## tetragonal (P42/nmc) phase of Hf0.5Zr0.5O2 doped with Co on 6.25% of cation sites, with 3.12% of the O sites vacant for charge compensation, fully relaxed Hf15Zr15Co2O62 supercell, one special quasi-random structure
r2SCAN+rVV10 results
remark: not checked against measurements
Hill bulk modulus: 199 GPa
Hill shear modulus: 71 GPa

## atomic nickel adsorbed as a layer on Al/Ni-terminated NiAl(110), supercell area of 0.94 nm²
optB88-vdW//rev-vdW-DF2 results
remark: not checked against measurements; lies above a mixture of thinner and denser layers in rev-vdW-DF2; the program warned about an electronic state
mean formation energy per adsorbate (10.7 per nm², against Ni(s)): 0.39 eV
mean formation energy per adsorbate (14.9 per nm², against Ni(s)): 0.25 eV

## one Au atom on free-standing monolayer 1T-HfSe2 with two Se vacancies, one in each face and as close as they can be, at the transition state for passing through
r2SCAN+rVV10 results
distance from the sheet's mid-plane: 0.00 Å
Bader charge of Au: -0.81 e
shortest Au-Hf distance: 2.61 Å
deformation energy of the sheet: 0.46 eV

## Ta(NH2)Br2*-to-Ta(HBr)(NH)Br* step on an ε-TaN(10-11) slab terminated by N atoms
optB88-vdW//rev-vdW-DF2 results
remark: this method puts whole depositions too far uphill
reaction energy (each species adsorbed separately): 1.57 eV

## unsupported w-AlN(0001) film (P6_3mc, 6 cation layers), 2×2 slab, positive and negative faces covered with NH2⁻ and H⁺, respectively, at 3 per 33 Å² each
HSE06 on r2SCAN+rVV10 geometries results
remark: not checked against measurements; sensitive to the arrangement of H
vacuum level at the polarization's positive face minus that at its negative face: 1.59 eV

## HfZrO4 in P-1, Mg on Hf's site, an ordered alloy
r2SCAN with HSE06 band edges results
remark: a further charge may be stable
highest stable charge: 0.00 e
lowest stable charge: -2 e

## CH2OH* → CH2* + OH* on Al/Rh-terminated RhAl(110)
RPBE//rev-vdW-DF2 results
activation barrier from the adsorbed reactant: 0.57 eV

## amorphous HfO2 with 6.7 OH groups/nm², surface O atom (bonded to H and Hf, and to Ga of the adsorbate; donating an H bond to O; 1.3 Å below the adsorbate-free surface's top heavy atom) beside intact adsorbed GaEt3, adsorbed at a surface density of 0.84 × 10¹⁴ per cm²
r2SCAN+rVV10 results
remark: one small patch, and a learned potential made the glass
bond length O-H: 0.98 Å
bond length O-Hf: 2.06 Å
bond length O-Ga (to the adsorbate): 2.07 Å
hydrogen-bond length from H to its acceptor (donated to O): 1.89 Å

## c-In2O3, zirconium–oxygen complex (Zr_In–O_i), charge +1, on the In site with 6 O at 2.13 to 2.23 Å, atom: O with 1 O at 1.48 Å, 1 Zr at 2.14 Å and 2 In at 2.18 to 2.30 Å, bonded to the defect's own O
HSE06 ΔSCF on r2SCAN geometries results
remark: such values missed their lab check
core-level O 1s binding-energy shift (relative to the perfect crystal): 3.13 eV

## α-quartz GeO2 in P3_121, no. 152, diffusion of interstitial carbon, path: the lowest for long-range travel along one line, charge 0
DFT-PBEsol results
remark: a rival form or path lies close; not checked against measurements
lowest principal value of the saddle's elastic dipole less the ground state's orientation average (positive if it expands the crystal): -12.4 eV
middle principal value of the saddle's elastic dipole less the ground state's orientation average (positive if it expands the crystal): 3.5 eV
highest principal value of the saddle's elastic dipole less the ground state's orientation average (positive if it expands the crystal): 6.0 eV

## Co in P6_3/mmc, no. 194, boron interstitial defect (B_i), FM order, B2H6/H2 atmosphere with 1 bar of each gas, with compound formation suppressed
RPBE results
remark: this method missed its lab check on heats of solution
log10 of the solubility in B atoms per host atom (100 °C): -2.4

## Cu in Fm-3m, no. 225, complex of an interstitial H atom and a substitutional S_Cu defect, periodic simulation cell of 108 sites
DFT-r2SCAN results
remark: not checked against measurements; only an order of magnitude, with no vibrational entropy
log10 of the equilibrium pairing constant (the pairs' concentration over the product of the lone atoms', all per host atom, in dilute solution at 100 °C): 1.2
log10 of the equilibrium pairing constant (the pairs' concentration over the product of the lone atoms', all per host atom, in dilute solution at 400 °C): 1.1

## Si3N4(0001) (β phase, NH2: 6.0 nm⁻², NH: 6.0 nm⁻²), O atom (bonded to N and Si of the surface) of reacted atomic O (turned into H2NO (with NH2 from the slab, on Si)), adsorbed at a surface density of 0.67 × 10¹⁴ per cm²
r2SCAN+rVV10 results
remark: other products may be lower
bond length O-N (to the surface): 1.44 Å
bond length O-Si (to the surface): 1.67 Å
height above the adsorbate-free surface's top heavy atom: 0.0 Å

## Mo(C2H5)Cl3* dissociation into MoCl3* and C2H5* on Mo(110)
optB88-vdW//rev-vdW-DF2 results
remark: this method puts whole depositions too far uphill; a bond is so stretched that an adsorbate may be little more than its pieces
reaction energy (each species adsorbed separately): 0.28 eV

## amorphous mixed oxide of indium, gallium and zinc in the atomic proportions 2:2:1, In atom (bonded to 5 O; 2.67 Å from the defect) at interstitial H (charge +1; as a hydroxyl; nearest metals Zn at 2.4 Å, Zn at 2.6 Å, In at 2.7 Å, In at 2.7 Å and In at 2.8 Å)
DFT-r2SCAN results
remark: such values missed their lab check, which had only other elements; a learned potential made the glass
quadrupole coupling C_Q of ¹¹⁵In: -193 MHz
field-gradient asymmetry η: 0.75

## the gas-phase dissociation Sc(OMe) → Sc + OCH3
CCSD(T)//ωB97X-D3(BJ) results
remark: not checked against measurements; spin-contaminated
bond dissociation energy at 0 K: 4.76 eV

## reaction SiClI3* → SiClI2* + I* on Si-terminated ZrSi2(021) (axes c < a < b)
r2SCAN+rVV10//rev-vdW-DF2 results
remark: the same calculation in rev-vdW-DF2 missed its lab check; the path may rise further; only an estimate, as no saddle converged; the top lies below the separated reactants or products
activation barrier from the adsorbed reactant: -0.10 eV
energy of the transition state relative to the gas-phase reactant: -0.77 eV

## bare Rh(111), N atom (in C6H18N3Sn; bonded to 2 C and Sn) of reacted Sn(NMe2)4 (split into C6H18N3Sn (on Rh) and C2H6N (on Rh)), coverage 1.01 per nm²
PBEsol ΔSCF on r2SCAN+rVV10 geometries results
remark: not checked against measurements; other products may be lower; the hole is probably overscreened in this small cell; a charge-transfer final state, so the main line may lie higher
core-level N 1s binding-energy shift (relative to N bonded to 2 C and Sn in gaseous Sn(NMe2)4, after adding the adsorbate-free surface's work function): -0.17 eV

## CH3CH2CH2CH2–NiSi(010) adsorption system (nickel/silicon surface termination, Miller indices in the b < a < c setting)
r2SCAN+rVV10//rev-vdW-DF2 results
remark: the same calculation in rev-vdW-DF2 missed its lab check
formation energy (against CH4(g) and H2(g)): 1.53 eV

## the gas-phase dissociative ionization e⁻ + GeH2(vinyl) → GeH(vinyl)⁺ (rearranged) + H + 2 e⁻
CCSD(T)//ωB97X-D3(BJ) results
remark: not checked against measurements
thermochemical threshold energy at 0 K: 9.78 eV

## solid Ta(C2H6NO)2(NMe2)3 (C2H6NO has SMILES CN(C)[O-]), molecular solid, P21/c, 4 f.u. per primitive cell
r2SCAN+rVV10//rev-vdW-DF2 results
remark: the same calculation in rev-vdW-DF2 missed its lab check on differences between like compounds
static sublimation energy (no vibrations): 113.0 kJ/mol
sublimation enthalpy at 298 K (estimated as the static energy minus 2RT): 108.0 kJ/mol

## Al7InN8 in Cm, no. 8, carbon atom occupying a nitrogen lattice site (C_N), ordered compound, not a random alloy, Wyckoff site 2a, 4 × Al at d_avg = 1.92 Å
DFT-HSE06 results
remark: this charge state isn't settled
distance from the C atom to its nearest neighbour, N (charge +4): 1.25 Å
displacement of the C atom from the lattice site (charge +4): 0.16 Å
distance from the C atom to its nearest neighbour, Al (charge +1): 2.00 Å
displacement of the C atom from the lattice site (charge +1): 0.11 Å
distance from the C atom to its nearest neighbour, Al (charge 0): 1.97 Å
displacement of the C atom from the lattice site (charge 0): 0.08 Å

## gas-phase protolysis MoH2Cp2 + CH3OH → MoH(CH3O)Cp2 + H2
transition-state theory with Eckart tunneling on r2SCAN-D4//ωB97X-D3(BJ) results
remark: the same calculation in ωB97M-V missed its lab check on rates
log10 of the rate constant in cm³ molecule⁻¹ s⁻¹ (100 °C, high-pressure limit): -41.1
log10 of the rate constant in cm³ molecule⁻¹ s⁻¹ (200 °C, high-pressure limit): -35.5
log10 of the rate constant in cm³ molecule⁻¹ s⁻¹ (300 °C, high-pressure limit): -31.7
log10 of the rate constant in cm³ molecule⁻¹ s⁻¹ (400 °C, high-pressure limit): -29.0

## amorphous mixed oxide of indium, gallium and zinc in the atomic proportions 1:2:1, O atom (bonded to 2 In and 2 Zn; 2.92 Å from the defect) at an O vacancy (charge +2; the missing O was bonded to 2 Ga and 1 Zn; nearest metals Zn at 2.2 Å, Ga at 2.3 Å, Ga at 2.6 Å, Zn at 3.3 Å and Zn at 3.5 Å)
DFT-r2SCAN results
remark: not checked against measurements; a learned potential made the glass; without the cell's charged background, about 0.2 eV higher per unit of positive charge; with the core hole its sign may differ
initial-state O 1s binding-energy shift (relative to its element's mean in the defect-free film): 0.51 eV
initial-state O 1s binding-energy shift (relative to the same atom without the defect): 0.62 eV

## amorphous indium zinc oxide with an atomic In:Zn ratio of 5:1, In atom (bonded to 5 O at 2.03 to 2.18 Å), no defects, quench #1
DFT-r2SCAN results
remark: such values missed their lab check, which had only other elements; a learned potential made the glass
quadrupole coupling C_Q of ¹¹⁵In: -235 MHz
field-gradient asymmetry η: 0.18

## reaction [Ti(OH)4(H2O)2] + C2H5NO2 ⇌ [Ti(C2H4NO2)(OH)3(H2O)] + 2 H2O in aqueous solution, ligand, in any protonation state: acetohydroxamate
LC-ωPBE-D3(BJ)/SMD//B3LYP-D4 with no outer waters results
remark: not checked against measurements, and ωB97M-V/SMD's mean absolute error on binding constants is 8.1 log units
log10 of the equilibrium constant at 25 °C: 11.8

## amorphous indium zinc oxide with an atomic In:Zn ratio of 1:1, O atom (bonded to 2 In and 2 Zn at 2.01 to 2.31 Å), no defects, quench #2
HSE06 on r2SCAN geometries results
remark: such values missed their lab check; a learned potential made the glass
quadrupole coupling C_Q of ¹⁷O: 3.17 MHz

## rutile TiO2 in P42/mnm, interstitial Au
DD-RSH-CAM results
remark: this charge state isn't settled
distance from the Au atom to its nearest neighbour, O (charge +5): 1.92 Å
distance from the Au atom to its nearest neighbour, O (charge +3): 1.93 Å
distance from the Au atom to its nearest neighbour, O (charge +2): 1.99 Å
distance from the Au atom to its nearest neighbour, O (charge +1): 1.99 Å

## aqueous cleavage of the Sn-O bond of Sn(OH)3-OZn(OH)(H2O)2 (a cluster model of an oxide of In, Ga, Zn or Sn, such as IGZO or ITO) by H3PO4, 3 additional explicit water molecules, 1 M etchant, pathway in which the metal first binds the incoming group
ωB97M-V/C-PCM//B3LYP-D4 results
remark: this method missed its lab check; no saddle was found, so a constrained structure stands in for it; includes the metal's uptake of water; the metal may hold too few waters; forms with a further bridge, which can be much lower, were left out
Gibbs energy of the first transition state relative to the separated reactants (Sn-O forms, 25 °C): -92.4 kJ/mol

## Ru(0001) (clean surface), reaction Hf(MeCp)2Me(OMe) → Hf(MeCp)2(OMe)* + Me* (Hf(MeCp)2Me(OMe) = methoxo(methyl)bis(methylcyclopentadienyl)hafnium) at a full inhibitor layer of butanethiol (bound by BuSH → C4H9S* + ½ H2; 5.7 per nm²), 1.57 nm² surface unit cell, gas-phase pressure of 10 Pa
transition-state theory on r2SCAN+rVV10 results
remark: not checked against measurements; a surface atom is drawn up, over an unknown barrier; from a constrained structure, not a true saddle; the inhibitors move aside, over an unknown barrier; with estimated vibrations
Arrhenius activation energy of the reaction from the adsorbed state (250 °C): 6.39 eV
log10 of the prefactor of the reaction from the adsorbed state in s⁻¹ (250 °C): 10.4
log10 of the rate constant of the reaction from the adsorbed state in s⁻¹ (250 °C): -51.2
log10 of the reaction probability per collision (250 °C): -65.3

## thermal ALD of TaSi2 on Si-terminated TaSi2(10-12) from Ta((CH3)3CN)(N(CH3)2)3, then SiCl4, then H2, doses: 10 Pa for 2 s then 100 Pa for 10 s then 100 Pa for 10 s, with 5 s purges
a mean-field microkinetic model on optB88-vdW//rev-vdW-DF2 (worse than guessing on published processes) results
remark: this model missed its lab check; growth from the precursor alone may be false; the model has no sink for the precursor's carbon, so any that stays limits growth; saturation is unsure, as dense layers rebuild the surface; no growth of TaSi2, with solid Si3N4 favoured; that may be false, as this functional puts deposition too far uphill; the precursor alone deposits more if its residues can form a compound
net Si growth per cycle (400 °C): -0.20 atoms/nm²
net Ta growth per cycle (400 °C): -0.10 atoms/nm²

## bare RuAl(110) surface, surface Al atom (bonded to 6 Ru and 4 Al, and to Al of the adsorbate; 0.1 Å below the adsorbate-free surface's top heavy atom) beside intact adsorbed AlMe2Cl, adsorbed at a surface density of 1.00 × 10¹⁴ per cm²
RPBE ΔSCF on r2SCAN+rVV10 geometries results
remark: its lab check passed, but had no case like this; at best metastable, as a reacted form is lower
core-level Al 2p3/2 binding-energy shift (relative to the substrate's own line): 0.13 eV